glassy InGaZnO₄, In atom (bonded to 6 O; 2.83 Å from the defect) at interstitial H (charge +1; as a hydroxyl; nearest metals Ga at 2.3 Å, Zn at 2.6 Å, In at 2.8 Å, In at 2.9 Å and In at 3.0 Å) by LAK on r2SCAN geometries (remark: such values missed their lab check, which had only other elements; a learned potential made the glass; includes a lasting rearrangement of the glass) -> C_Q(¹¹⁵In) 174 MHz